Relaxed structures from a DFT study of interstitial H near the interface of HfO2 on Si(001)

They can include metastable forms and reference structures, such as a clean host or a free molecule. Learned potentials proposed many of the starting structures, and made any amorphous part.

A periodic cell (H5Hf39O90Si104, charge -1), relaxed in r2SCAN:
238
Lattice="10.8885 0 0 0 10.8885 0 -0.3885 -0.5417 31.6355" pbc="T T T"
O 1.2 4.127 0.279
Si 7.68 8.291 0.321
Si 0.341 10.317 0.313
Si 5.426 10.684 0.457
Si 2.4 3.041 0.555
Si 2.54 8.256 0.644
Si 5.82 4.97 0.735
Si 0.006 5.202 0.655
Si 7.454 3.203 0.754
Si 9.836 8.65 1.125
Si 1.205 1.26 1.672
Si 6.505 1.388 1.866
Si 9.324 4.043 1.93
Si 3.968 4.097 1.938
Si 1.153 6.822 1.881
Si 6.703 6.798 1.903
Si 4.008 9.491 1.935
H 8.746 10.226 2.279
Si 10.737 2.605 3.14
Si 2.565 0.011 3.176
Si 7.91 0.141 3.249
Si 2.621 5.498 3.212
Si 10.669 8.127 3.216
Si 5.198 2.68 3.304
Si 8.058 5.476 3.294
Si 5.331 8.121 3.276
Si 1.216 4.059 4.488
Si 1.155 9.537 4.532
Si 3.87 1.32 4.64
Si 9.365 1.379 4.604
Si 6.632 4.081 4.586
Si 3.923 6.812 4.638
Si 6.668 9.536 4.585
Si 9.398 6.807 4.657
Si 10.708 -0.008 5.936
Si 2.525 2.73 5.938
Si 10.77 5.406 5.925
Si 2.527 8.184 5.928
Si 5.282 -0.03 5.951
Si 8.01 2.738 5.954
Si 5.277 5.437 5.969
Si 8.017 8.184 5.958
Si 6.644 1.349 7.305
Si 1.167 1.368 7.291
Si 3.907 4.069 7.318
Si 9.38 4.091 7.297
Si 1.208 6.787 7.306
Si 6.648 6.818 7.299
Si 3.906 9.513 7.297
Si 9.37 9.523 7.329
Si 2.549 0.005 8.626
Si 8.026 5.464 8.635
Si 7.997 -0.01 8.685
Si 5.278 2.705 8.67
Si 10.716 2.724 8.662
Si 2.562 5.436 8.69
Si 10.723 8.144 8.672
Si 5.263 8.153 8.655
Si 3.888 1.341 10.019
Si 9.367 1.37 10.024
Si 1.184 4.066 10.047
Si 6.665 4.105 9.982
Si 3.94 6.793 10.045
Si 9.363 6.785 10.046
Si 1.217 9.524 9.997
Si 6.606 9.509 10.033
Si -0.129 0.009 11.349
Si 5.227 -0.018 11.389
Si 2.545 2.695 11.406
Si 8.019 2.769 11.352
Si 5.309 5.414 11.386
Si 10.726 5.43 11.419
Si 7.948 8.112 11.378
Si 2.567 8.171 11.372
Si 6.582 1.447 12.634
Si 9.356 9.517 12.601
Si 3.94 4.051 12.736
Si 1.245 6.792 12.734
Si 1.195 1.34 12.804
Si 9.366 4.076 12.803
Si 6.625 6.745 12.818
Si 3.884 9.501 12.799
Si 7.987 0.066 13.819
Si 10.69 8.165 13.969
Si 5.271 2.71 14.143
Si 2.648 5.432 14.105
Si 2.541 -0.017 14.203
Si -0.127 2.741 14.179
Si 7.996 5.384 14.215
Si 5.218 8.098 14.153
Si 6.683 9.609 15.158
Si 9.239 1.337 15.316
Si 9.47 6.779 15.42
Si 1.119 9.433 15.444
Si 1.313 4.108 15.524
Si 3.962 1.316 15.574
Si 6.595 4.035 15.618
Si 3.921 6.739 15.653
Si 8.107 8.35 16.437
Si 10.319 -0.279 16.565
Si 0.337 5.877 16.729
Si 1.98 7.631 16.674
Si 5.552 -0.005 16.757
Si 7.679 2.305 16.802
Si 2.908 2.973 16.897
Si 5.14 5.212 17.113
O 9.171 9.494 17.205
O 6.634 1.117 17.34
O 6.968 7.651 17.324
O 4.028 4.025 17.583
O 10.573 0.435 18.029
H 8.373 2.849 17.996
O 5 9.894 17.963
H 2.155 8.061 18.079
O -0.021 5.422 18.237
O 2.34 2.333 18.292
O 5.729 5.763 18.541
Hf 5.968 8 19.034
Hf 9.212 10.237 19.314
O 7.708 8.98 19.399
Hf 0.981 1.403 19.462
O 1.664 10.301 19.535
O 3.903 7.894 19.574
Hf 3.67 10.004 19.702
O 10.558 2.842 19.782
O 8.56 6.147 19.837
O 8.068 0.905 19.888
O 4.316 1.068 19.921
O 5.963 3.016 20.033
Hf 10.098 4.861 19.974
Hf 3.924 3.175 20.196
O 10.105 8.746 20.299
Hf 6.82 4.958 20.449
O 2.468 4.562 20.476
O 5.484 9.737 20.62
O 8.491 3.775 20.666
O 6.508 7.131 20.75
O 10.474 0.381 20.783
Hf 6.229 0.912 20.777
O 4.803 5.065 21.048
O 2.071 1.973 21.065
Hf 3.329 6.625 21.136
Hf 8.373 7.856 21.175
Hf 9.197 2.009 21.391
O 0.339 5.283 21.54
Hf 0.851 9.582 21.472
O 1.513 7.649 21.565
O 2.944 10.069 21.629
O 7.636 9.887 21.871
O 7.3 1.94 22.199
O 4.03 2.885 22.228
Hf 1.654 3.815 22.281
O 4.411 7.677 22.327
O 9.129 6.349 22.405
O 6.889 4.929 22.497
O 5.227 0.475 22.639
O -0.234 2.835 22.557
Hf 3.185 0.868 22.745
O 10.185 8.739 22.847
Hf 5.697 9.122 22.753
O 3.023 5.44 22.925
Hf 0.154 6.77 22.996
O 1.074 -0.231 23.247
Hf 4.997 4.532 23.221
O 7.413 7.963 23.243
O 9.227 0.774 23.393
O 2.034 2.271 23.677
Hf 8.62 9.763 23.717
Hf 7.833 6.003 24.014
Hf 0.206 1.488 24.09
Hf 6.779 1.489 24.118
O 0.855 5.045 24.055
O 1.635 7.736 24.325
O 5.926 3.231 24.409
O 6.683 10.359 24.397
O 3.297 -0.224 24.499
O 5.724 5.997 24.499
O 4.956 8.615 24.745
O 9.925 6.652 24.827
Hf 2.605 5.999 24.948
O 3.656 4.257 25.088
O 8.539 4.414 25.217
Hf 1.654 9.578 25.267
O 0.261 2.869 25.539
O 5.154 1.323 25.653
O 8.839 9.614 25.703
O 0.721 0.404 25.784
O 7.994 1.519 25.768
Hf 10.513 4.806 25.77
O 7.646 7.041 25.829
Hf 4.748 10.274 25.929
Hf 5.67 7.265 26.079
Hf 4.403 3.016 26.405
O 1.412 5.666 26.548
O 3.657 6.85 26.468
Hf 9.398 7.765 26.566
O 0.328 8.713 26.672
O 3.029 9.507 26.798
Hf 7.81 3.286 26.882
O 5.958 4.192 26.907
O 6.209 9.194 27.041
Hf 8.008 -0.142 27.322
O 2.533 2.689 27.341
Hf 0.498 1.829 27.361
O 9.794 3.383 27.36
O 9.899 5.994 27.505
O 9.82 0.505 27.851
O 4.484 0.285 27.992
O 7.107 1.689 28.035
Hf 2.373 6.663 28.123
O 6.09 6.734 28.071
O 8.905 8.896 28.204
O 1.441 0.223 28.529
O 3.709 5.262 28.648
Hf -0.066 9.715 28.643
O 7.838 4.321 28.745
O 4.756 2.935 28.769
Hf 5.881 4.909 28.907
O 1.619 8.442 28.932
Hf 3.097 9.93 28.873
Hf 10.14 4.621 29.023
O 0.565 2.966 29.088
O 6.937 -0.468 29.179
Hf 2.545 3.6 29.17
O 1.239 5.359 29.188
O 4.311 8.376 29.221
Hf 6.293 8.465 29.175
Hf 5.646 1.151 29.303
O 7.297 7.204 30.413
O 10.298 10.181 30.48
O 4.461 -0.085 30.665
O 2.788 2.4 30.754
O 5.321 4.835 30.805
H 7.246 2.285 30.909
O 9.776 5.041 30.897
H 2.833 6.942 31.197
O 1.413 9.041 31.611
O 6.177 9.026 31.571

A periodic cell (H5Hf39O90Si104, net moment 1 μB), relaxed in r2SCAN:
238
Lattice="10.8885 0 0 0 10.8885 0 -0.3885 -0.5417 31.6355" pbc="T T T"
O 1.338 9.339 0.149
O 1.197 4.135 0.272
Si 7.641 8.37 0.375
Si 0.169 10.469 0.392
Si 5.368 10.707 0.423
Si 2.417 3.067 0.534
Si 10.873 5.178 0.648
Si 7.46 3.165 0.731
Si 5.841 4.959 0.715
Si 2.401 8.209 0.677
Si 1.255 1.299 1.665
Si 9.338 9.456 1.681
Si 6.546 1.328 1.84
Si 9.312 4.014 1.927
Si 3.987 4.097 1.922
Si 6.701 6.782 1.89
Si 3.937 9.49 1.869
Si 1.151 6.736 1.96
Si 8.018 -0.049 3.09
Si 10.756 2.594 3.126
Si 2.562 0.003 3.166
Si 5.285 8.112 3.218
Si 10.639 8.14 3.191
Si 5.227 2.651 3.282
Si 2.599 5.437 3.263
Si 8.055 5.463 3.294
H 8.156 2.523 4.124
Si 9.364 1.289 4.505
Si 1.207 4.008 4.519
Si 1.164 9.514 4.51
Si 6.671 9.5 4.517
Si 3.877 1.309 4.619
Si 6.607 4.083 4.58
Si 3.905 6.811 4.619
Si 9.388 6.801 4.646
Si 5.291 -0.056 5.902
Si 10.721 -0.058 5.926
Si 2.532 2.689 5.946
Si 7.992 2.698 5.91
Si 10.771 5.397 5.91
Si 2.517 8.169 5.911
Si 7.993 8.162 5.937
Si 5.248 5.437 5.952
Si 1.172 1.324 7.282
Si 6.635 1.309 7.28
Si 3.9 4.054 7.307
Si 9.388 4.054 7.256
Si 1.208 6.77 7.298
Si 6.633 6.797 7.283
Si 3.912 9.494 7.266
Si 9.357 9.495 7.308
Si 2.556 -0.028 8.613
Si 5.277 2.685 8.644
Si 10.717 2.692 8.637
Si 8.013 5.424 8.597
Si 5.258 8.133 8.638
Si 7.998 -0.033 8.665
Si 2.558 5.415 8.681
Si 10.714 8.122 8.655
Si 3.89 1.319 9.999
Si 9.365 1.348 10.005
Si 1.179 4.04 10.027
Si 6.663 4.076 9.963
Si 9.355 6.749 10.013
Si 3.938 6.773 10.032
Si 1.216 9.496 9.98
Si 6.603 9.489 10.013
Si -0.128 -0.012 11.329
Si 8.02 2.746 11.337
Si 5.229 -0.037 11.373
Si 2.545 2.673 11.387
Si 5.31 5.392 11.369
Si 10.72 5.404 11.398
Si 2.565 8.147 11.36
Si 7.946 8.084 11.352
Si 6.584 1.425 12.621
Si 9.356 9.49 12.578
Si 3.94 4.029 12.719
Si 1.242 6.766 12.719
Si 1.196 1.32 12.787
Si 9.366 4.055 12.79
Si 6.626 6.724 12.8
Si 3.885 9.482 12.783
Si 7.99 0.041 13.803
Si 10.69 8.145 13.952
Si 5.273 2.692 14.129
Si 2.649 5.41 14.089
Si 5.221 8.08 14.136
Si 2.545 -0.034 14.188
Si -0.124 2.722 14.164
Si 7.998 5.366 14.202
Si 6.685 9.59 15.147
Si 9.242 1.315 15.297
Si 9.471 6.762 15.408
Si 1.122 9.415 15.426
Si 1.314 4.088 15.512
Si 3.965 1.3 15.562
Si 6.597 4.019 15.605
Si 3.925 6.72 15.635
Si 8.114 8.339 16.43
Si 10.329 10.597 16.554
Si 5.556 -0.02 16.746
Si 0.341 5.862 16.715
Si 1.986 7.615 16.656
Si 7.685 2.287 16.785
Si 2.913 2.959 16.888
Si 5.146 5.2 17.103
O 9.18 9.482 17.195
O 6.64 1.101 17.326
O 6.979 7.646 17.323
O 4.032 4.016 17.569
O 10.588 0.424 18.016
H 8.387 2.831 17.974
O 5.005 9.886 17.958
H 2.169 8.045 18.06
O -0.014 5.412 18.225
O 2.35 2.32 18.284
O 5.734 5.754 18.53
Hf 5.974 7.998 19.029
Hf 9.226 10.23 19.303
O 7.715 8.981 19.4
Hf 0.993 1.396 19.458
O 1.671 10.292 19.535
O 3.907 7.887 19.572
Hf 3.675 9.998 19.699
O 10.572 2.837 19.781
O 8.576 6.149 19.841
O 8.082 0.898 19.877
O 4.328 1.06 19.924
O 5.973 3.013 20.025
Hf 10.113 4.858 19.967
Hf 3.939 3.168 20.198
O 10.113 8.742 20.299
Hf 6.828 4.955 20.439
O 2.479 4.557 20.479
O 5.488 9.726 20.617
O 8.502 3.775 20.653
O 6.516 7.128 20.742
O 10.484 0.376 20.779
Hf 6.245 0.896 20.767
O 4.814 5.059 21.047
O 2.085 1.968 21.065
Hf 3.337 6.617 21.132
Hf 8.383 7.85 21.167
Hf 9.208 2.009 21.378
O 0.348 5.279 21.541
Hf 0.858 9.58 21.473
O 1.521 7.647 21.573
O 2.95 10.07 21.63
O 7.627 9.898 21.879
O 7.308 1.941 22.178
O 4.047 2.881 22.233
Hf 1.663 3.811 22.28
O 4.42 7.67 22.325
O 9.141 6.352 22.411
O 6.902 4.945 22.489
O 5.244 0.47 22.639
O -0.224 2.827 22.555
Hf 3.199 0.869 22.74
Hf 5.701 9.114 22.747
O 10.187 8.74 22.847
O 3.036 5.436 22.928
Hf 0.163 6.769 22.996
Hf 5.019 4.531 23.217
O 7.418 7.966 23.241
O 1.075 -0.242 23.258
O 9.223 0.774 23.394
O 2.041 2.262 23.679
Hf 8.624 9.759 23.712
Hf 7.84 6.012 24.013
Hf 0.211 1.483 24.086
Hf 6.789 1.492 24.091
O 0.867 5.045 24.057
O 1.642 7.734 24.341
O 5.99 3.251 24.398
O 6.679 10.359 24.426
O 3.307 -0.248 24.489
O 5.731 5.997 24.509
O 4.972 8.594 24.749
O 9.94 6.661 24.835
Hf 2.623 5.997 24.946
O 3.67 4.244 25.087
O 8.552 4.423 25.21
Hf 1.664 9.582 25.263
O 0.256 2.865 25.539
O 5.136 1.339 25.59
O 8.87 9.62 25.702
O 0.732 0.404 25.793
O 8.002 1.518 25.762
Hf 10.522 4.809 25.766
O 7.657 7.048 25.837
Hf 4.791 10.278 25.891
Hf 5.681 7.26 26.093
Hf 4.391 2.998 26.404
O 1.418 5.664 26.545
O 3.667 6.836 26.486
Hf 9.416 7.775 26.568
O 0.356 8.712 26.728
Hf 7.807 3.291 26.846
O 3.062 9.492 26.783
O 5.948 4.191 26.892
O 6.237 9.202 27.046
Hf 8.018 -0.132 27.308
O 2.518 2.698 27.34
Hf 0.489 1.83 27.359
O 9.784 3.386 27.356
O 9.9 5.996 27.509
O 4.504 0.327 27.938
O 9.829 0.5 27.862
O 7.105 1.703 28.016
Hf 2.344 6.673 28.117
O 6.126 6.735 28.107
O 8.905 8.901 28.213
O 1.444 0.224 28.549
O 7.835 4.327 28.74
O 3.686 5.293 28.678
Hf -0.06 9.724 28.686
O 4.743 2.954 28.762
Hf 3.133 9.934 28.806
Hf 5.867 4.892 28.878
Hf 10.1 4.629 29.019
O 1.651 8.466 28.997
O 0.541 2.979 29.091
O 6.945 -0.442 29.188
Hf 2.517 3.624 29.153
O 1.21 5.372 29.181
O 4.389 8.444 29.239
Hf 6.372 8.481 29.174
Hf 5.645 1.168 29.277
O 7.489 7.347 30.483
O 10.217 10.238 30.513
O 4.436 -0.033 30.644
O 2.791 2.43 30.737
O 5.372 4.855 30.796
H 7.279 2.286 30.886
O 9.778 5.113 30.914
H 2.668 6.989 31.159
O 6.097 9.015 31.576

A periodic cell (H5Hf39O90Si104, net moment 1 μB), relaxed in r2SCAN:
238
Lattice="10.8885 0 0 0 10.8885 0 -0.3885 -0.5417 31.6355" pbc="T T T"
O 1.222 9.094 0.228
O 1.226 4.138 0.276
Si 7.653 8.4 0.373
Si 5.376 10.717 0.442
Si 2.485 3.116 0.544
Si 5.875 4.978 0.724
Si 0.003 5.162 0.653
Si 2.437 8.095 0.72
Si 7.459 3.153 0.75
H 10.104 10.502 1.165
Si 1.369 1.34 1.682
Si 9.246 9.454 1.803
Si 6.537 1.323 1.875
Si 9.323 3.998 1.923
Si 4.023 4.138 1.943
Si 6.737 6.798 1.895
Si 3.944 9.468 1.861
Si 1.154 6.686 2.015
Si 10.729 2.555 3.134
Si 2.599 -0.013 3.184
Si 5.287 8.094 3.229
Si 10.655 8.14 3.209
Si 7.943 10.832 3.199
Si 5.226 2.658 3.297
Si 2.593 5.396 3.317
Si 8.078 5.455 3.295
Si 1.189 3.962 4.546
Si 1.173 9.518 4.525
Si 3.894 1.302 4.645
Si 9.354 1.274 4.553
Si 6.646 4.056 4.582
Si 3.919 6.784 4.638
Si 6.62 9.478 4.588
Si 9.399 6.793 4.66
Si 10.707 -0.056 5.936
Si 8.018 2.676 5.916
Si 10.767 5.377 5.934
Si 2.528 8.158 5.929
Si 5.279 -0.057 5.963
Si 2.529 2.663 5.972
Si 5.282 5.399 5.965
Si 7.992 8.142 5.962
Si 1.166 1.307 7.309
Si 6.652 1.317 7.303
Si 3.908 4.035 7.32
Si 9.375 4.038 7.279
Si 1.212 6.756 7.311
Si 6.64 6.774 7.309
Si 3.9 9.486 7.304
Si 9.358 9.484 7.325
Si 2.545 -0.041 8.646
Si 8.02 5.409 8.629
Si 7.999 -0.041 8.686
Si 5.283 2.671 8.669
Si 10.717 2.688 8.659
Si 2.566 5.404 8.693
Si 5.26 8.12 8.657
Si 10.717 8.109 8.669
Si 3.89 1.308 10.02
Si 9.368 1.338 10.025
Si 1.186 4.032 10.043
Si 6.663 4.067 9.988
Si 9.359 6.741 10.033
Si 3.94 6.762 10.049
Si 1.21 9.482 10.005
Si 6.606 9.478 10.03
Si -0.128 -0.021 11.35
Si 5.231 -0.049 11.389
Si 2.549 2.666 11.404
Si 8.022 2.736 11.355
Si 5.311 5.384 11.388
Si 10.727 5.397 11.414
Si 2.567 8.136 11.377
Si 7.95 8.076 11.369
Si 6.584 1.417 12.634
Si 9.356 9.484 12.596
Si 3.941 4.023 12.735
Si 1.244 6.759 12.735
Si 1.199 1.312 12.802
Si 9.369 4.048 12.802
Si 6.628 6.717 12.816
Si 3.886 9.473 12.798
Si 7.99 0.036 13.814
Si 10.693 8.139 13.966
Si 5.276 2.686 14.141
Si 2.651 5.405 14.103
Si 5.223 8.074 14.15
Si 2.548 -0.041 14.201
Si -0.121 2.716 14.175
Si 8.001 5.359 14.213
Si 6.687 9.585 15.156
Si 9.243 1.311 15.305
Si 9.473 6.757 15.417
Si 1.124 9.41 15.439
Si 1.315 4.084 15.521
Si 3.968 1.296 15.572
Si 6.6 4.014 15.615
Si 3.925 6.716 15.647
Si 8.115 8.333 16.437
Si 10.327 10.592 16.56
Si 0.341 5.858 16.722
Si 1.986 7.61 16.669
Si 5.561 -0.022 16.752
Si 7.69 2.285 16.794
Si 2.915 2.957 16.893
Si 5.147 5.197 17.109
O 9.18 9.478 17.2
O 6.645 1.098 17.333
O 6.975 7.636 17.321
O 4.035 4.01 17.577
O 10.58 0.426 18.019
H 8.392 2.829 17.983
O 5.008 9.882 17.96
H 2.163 8.038 18.074
O -0.016 5.41 18.231
O 2.348 2.323 18.288
O 5.732 5.752 18.536
Hf 5.973 7.997 19.028
Hf 9.216 10.237 19.307
O 7.71 8.981 19.39
Hf 0.984 1.402 19.456
O 1.672 10.3 19.529
O 3.91 7.895 19.569
Hf 3.678 10.006 19.697
O 10.562 2.842 19.776
O 8.565 6.148 19.83
O 8.074 0.908 19.882
O 4.325 1.069 19.917
O 5.969 3.018 20.024
Hf 10.103 4.861 19.97
Hf 3.932 3.176 20.187
O 10.11 8.747 20.289
Hf 6.825 4.958 20.442
O 2.477 4.565 20.469
O 5.489 9.739 20.619
O 8.496 3.779 20.662
O 6.513 7.131 20.745
O 10.48 0.381 20.775
Hf 6.237 0.913 20.77
O 4.81 5.069 21.046
O 2.079 1.975 21.059
Hf 3.339 6.631 21.129
Hf 8.379 7.856 21.162
Hf 9.203 2.011 21.383
O 0.348 5.289 21.533
Hf 0.86 9.587 21.461
O 1.521 7.653 21.559
O 2.953 10.072 21.623
O 7.642 9.892 21.862
O 7.301 1.947 22.194
O 4.041 2.889 22.222
Hf 1.663 3.821 22.271
O 4.418 7.684 22.328
O 9.137 6.353 22.398
O -0.223 2.842 22.544
O 6.893 4.929 22.498
O 5.235 0.477 22.639
Hf 3.191 0.874 22.732
Hf 5.705 9.127 22.748
O 10.197 8.746 22.836
O 3.03 5.451 22.917
Hf 0.162 6.78 22.983
O 1.09 -0.221 23.236
Hf 4.998 4.541 23.212
O 7.421 7.97 23.237
O 9.239 0.78 23.373
O 2.045 2.276 23.672
Hf 8.633 9.773 23.699
O 0.866 5.062 24.049
Hf 7.834 6.015 23.999
Hf 0.214 1.494 24.071
Hf 6.771 1.492 24.104
O 1.646 7.753 24.32
O 5.912 3.236 24.424
O 6.704 10.365 24.395
O 3.311 -0.23 24.492
O 5.726 6.007 24.498
O 9.934 6.672 24.822
O 4.978 8.615 24.759
Hf 2.616 6.02 24.936
O 3.657 4.274 25.071
O 8.551 4.43 25.201
Hf 1.676 9.596 25.252
O 0.259 2.882 25.519
O 5.159 1.316 25.64
O 8.005 1.541 25.747
O 8.871 9.627 25.689
O 0.715 0.407 25.769
Hf 10.525 4.825 25.755
O 7.651 7.041 25.832
Hf 4.751 10.273 25.937
Hf 5.679 7.267 26.087
Hf 4.428 3.03 26.363
O 1.415 5.69 26.537
O 3.67 6.85 26.478
Hf 9.395 7.772 26.549
O 0.358 8.694 26.69
O 3.038 9.509 26.802
Hf 7.826 3.311 26.854
O 5.971 4.226 26.882
O 6.24 9.213 27.047
Hf 8.014 -0.112 27.288
Hf 0.514 1.859 27.335
O 2.543 2.734 27.311
O 9.803 3.417 27.35
O 9.899 6.014 27.504
O 9.822 0.542 27.823
O 4.493 0.32 27.982
O 7.111 1.721 28.005
Hf 2.354 6.703 28.106
O 6.132 6.757 28.11
O 8.92 8.932 28.188
O 1.462 0.26 28.442
Hf -0.039 9.746 28.543
O 4.76 2.977 28.742
O 7.846 4.34 28.744
O 3.701 5.325 28.681
Hf 5.878 4.909 28.877
Hf 3.119 9.978 28.908
Hf 10.128 4.65 29.017
O 1.654 8.486 28.985
O 0.568 2.996 29.077
Hf 2.545 3.645 29.13
O 6.96 -0.422 29.179
O 1.224 5.394 29.169
Hf 6.368 8.505 29.172
Hf 5.657 1.19 29.275
O 4.388 8.472 29.252
O 10.436 10.245 30.434
O 7.507 7.382 30.483
O 4.474 0.002 30.669
O 2.832 2.47 30.732
O 5.399 4.858 30.801
H 7.272 2.262 30.907
O 9.801 5.104 30.921
H 2.723 6.879 31.209
O 6.103 9.032 31.579
Si 0.679 10.145 31.559

A periodic cell (H5Hf39O90Si104, net moment 1 μB), relaxed in r2SCAN:
238
Lattice="10.8885 0 0 0 10.8885 0 -0.3885 -0.5417 31.6355" pbc="T T T"
O 1.27 9.314 0.21
O 1.185 4.14 0.273
Si 0.404 10.67 0.287
Si 7.539 8.321 0.373
Si 5.326 10.697 0.424
Si 2.441 3.121 0.548
Si 7.428 3.152 0.746
Si 5.825 4.95 0.728
Si 10.86 5.179 0.654
Si 2.378 8.202 0.723
H 9.973 10.331 1.121
Si 1.33 1.378 1.738
Si 6.496 1.318 1.846
Si 9.292 4.011 1.92
Si 6.663 6.766 1.925
Si 9.039 9.262 1.941
Si 3.911 9.494 1.896
Si 3.976 4.126 1.956
Si 1.127 6.725 1.986
Si 2.559 0.001 3.214
Si 7.907 -0.02 3.202
Si 10.697 2.592 3.151
Si 5.253 8.109 3.247
Si 10.631 8.109 3.249
Si 5.194 2.645 3.291
Si 2.567 5.433 3.298
Si 8.048 5.45 3.305
Si 1.167 3.997 4.547
Si 1.137 9.523 4.547
Si 9.33 1.296 4.565
Si 6.612 4.046 4.583
Si 6.596 9.495 4.591
Si 3.861 1.317 4.664
Si 3.885 6.798 4.651
Si 9.358 6.782 4.688
Si 10.671 -0.043 5.945
Si 7.988 2.678 5.924
Si 10.735 5.375 5.948
Si 2.493 8.161 5.941
Si 5.241 -0.044 5.97
Si 2.502 2.688 5.97
Si 5.252 5.406 5.961
Si 7.963 8.155 5.959
Si 1.14 1.325 7.306
Si 6.622 1.324 7.31
Si 3.883 4.048 7.325
Si 9.344 4.036 7.29
Si 1.179 6.76 7.32
Si 6.613 6.784 7.306
Si 3.869 9.493 7.309
Si 9.326 9.491 7.331
Si 2.521 -0.028 8.642
Si 7.994 5.423 8.626
Si 7.972 -0.032 8.687
Si 5.255 2.681 8.668
Si 10.689 2.693 8.662
Si 2.542 5.414 8.695
Si 5.234 8.125 8.653
Si 10.69 8.12 8.67
Si 3.866 1.318 10.02
Si 9.344 1.344 10.028
Si 1.162 4.039 10.043
Si 6.639 4.077 9.986
Si 9.335 6.751 10.035
Si 1.186 9.493 10.004
Si 6.581 9.484 10.028
Si 3.917 6.771 10.05
Si 10.737 -0.014 11.35
Si 5.208 -0.039 11.386
Si 2.527 2.674 11.403
Si 8.001 2.747 11.352
Si 5.289 5.395 11.387
Si 10.706 5.407 11.411
Si 2.545 8.148 11.374
Si 7.927 8.085 11.367
Si 6.564 1.425 12.632
Si 9.335 9.49 12.596
Si 3.922 4.03 12.734
Si 1.227 6.766 12.733
Si 1.179 1.32 12.801
Si 9.351 4.056 12.8
Si 6.609 6.726 12.815
Si 3.867 9.483 12.796
Si 7.974 0.047 13.813
Si 10.676 8.146 13.962
Si 5.258 2.694 14.139
Si 2.636 5.413 14.103
Si 5.207 8.083 14.149
Si 2.531 -0.03 14.198
Si -0.138 2.726 14.175
Si 7.985 5.369 14.211
Si 6.672 9.594 15.156
Si 9.228 1.321 15.306
Si 9.46 6.764 15.416
Si 1.109 9.417 15.432
Si 1.303 4.091 15.525
Si 3.953 1.302 15.573
Si 6.585 4.021 15.611
Si 3.913 6.723 15.648
Si 8.108 8.344 16.433
Si 10.319 10.603 16.556
Si 0.331 5.868 16.721
Si 1.974 7.62 16.666
Si 5.549 -0.014 16.753
Si 7.674 2.293 16.794
Si 2.909 2.966 16.898
Si 5.141 5.205 17.11
O 9.171 9.489 17.204
O 6.629 1.107 17.341
O 6.975 7.651 17.333
O 4.03 4.018 17.59
O 10.584 0.43 18.021
H 8.374 2.84 17.982
O 5.001 9.89 17.968
H 2.151 8.052 18.071
O -0.019 5.42 18.235
O 2.355 2.332 18.302
O 5.735 5.759 18.538
Hf 5.972 8.007 19.032
Hf 9.222 10.236 19.306
O 7.713 8.987 19.407
Hf 0.987 1.401 19.457
O 1.669 10.3 19.538
O 3.906 7.896 19.576
Hf 3.674 10.005 19.699
O 10.569 2.845 19.785
O 8.573 6.157 19.846
O 8.081 0.905 19.884
O 4.32 1.069 19.933
O 5.968 3.019 20.026
Hf 10.111 4.865 19.972
Hf 3.93 3.178 20.177
O 10.112 8.75 20.301
Hf 6.825 4.965 20.435
O 2.477 4.569 20.477
O 5.487 9.739 20.621
O 8.498 3.782 20.651
O 6.514 7.138 20.75
O 10.483 0.383 20.785
Hf 6.24 0.917 20.767
O 4.813 5.07 21.044
O 2.079 1.978 21.065
Hf 3.336 6.626 21.129
Hf 8.383 7.855 21.169
Hf 9.207 2.018 21.378
O 0.35 5.285 21.545
Hf 0.858 9.588 21.47
O 1.52 7.655 21.571
O 2.949 10.078 21.631
O 7.632 9.9 21.885
O 7.31 1.955 22.183
O 4.042 2.895 22.223
Hf 1.669 3.818 22.277
O 4.418 7.678 22.326
O 9.145 6.356 22.416
O 6.901 4.947 22.489
O 5.25 0.486 22.638
O -0.222 2.836 22.556
Hf 3.207 0.885 22.725
Hf 5.704 9.12 22.741
O 3.036 5.448 22.926
O 10.19 8.746 22.851
Hf 0.168 6.777 22.994
Hf 5.014 4.539 23.207
O 7.421 7.969 23.247
O 1.077 -0.239 23.262
O 9.222 0.783 23.403
O 2.048 2.267 23.677
Hf 8.626 9.765 23.713
Hf 7.842 6.012 24.01
Hf 0.215 1.493 24.082
Hf 6.793 1.5 24.095
O 0.874 5.058 24.062
O 1.652 7.746 24.334
O 5.966 3.251 24.403
O 6.678 10.368 24.426
O 3.326 -0.24 24.476
O 5.739 5.997 24.509
O 4.984 8.593 24.749
O 9.95 6.672 24.84
Hf 2.626 6.012 24.946
O 3.672 4.261 25.079
O 8.561 4.429 25.218
Hf 1.682 9.602 25.235
O 0.263 2.88 25.531
O 5.148 1.339 25.598
O 8.861 9.626 25.708
O 0.753 0.421 25.787
O 8 1.527 25.773
Hf 10.535 4.825 25.769
O 7.667 7.047 25.84
Hf 4.805 10.278 25.884
Hf 5.69 7.258 26.09
Hf 4.416 3.017 26.38
O 3.681 6.843 26.486
O 1.43 5.685 26.554
Hf 9.417 7.78 26.564
O 0.362 8.733 26.707
O 3.072 9.502 26.77
Hf 7.831 3.297 26.861
O 5.972 4.193 26.9
O 6.243 9.197 27.053
Hf 8.032 -0.126 27.32
Hf 0.515 1.854 27.345
O 2.546 2.717 27.329
O 9.81 3.408 27.361
O 9.913 6.014 27.518
O 9.847 0.524 27.834
O 4.535 0.323 27.941
O 7.131 1.705 28.042
Hf 2.381 6.692 28.127
O 6.143 6.73 28.106
O 8.943 8.923 28.218
O 1.479 0.245 28.508
Hf -0.024 9.739 28.611
O 3.714 5.299 28.677
O 4.764 2.955 28.775
O 7.855 4.329 28.752
Hf 3.149 9.952 28.791
Hf 5.889 4.89 28.892
Hf 10.135 4.646 29.025
O 1.653 8.489 28.999
O 0.572 2.992 29.086
Hf 2.548 3.634 29.148
O 6.951 -0.454 29.201
O 1.241 5.388 29.188
O 4.356 8.406 29.203
Hf 6.34 8.477 29.168
Hf 5.664 1.171 29.287
O 7.457 7.338 30.485
O 10.339 10.36 30.461
O 4.41 -0.055 30.631
O 2.807 2.456 30.751
O 5.375 4.859 30.809
H 7.248 2.271 30.899
O 9.785 5.126 30.916
H 2.628 7.008 31.182
O 6.03 8.984 31.565
